Task: estimate the PET-OMat-S (machine-learned potential) result for YbPdZn (space group Pnma) (remark: doubtful: it relaxed to a cell whose proportions differ from the given one's by over 8%).
Answer: cell volume per atom 19 A^3/atom

Q: What does PBEsol give for WPt2 (space group C2/m)?
A: The cell volume per atom is 15 A^3/atom.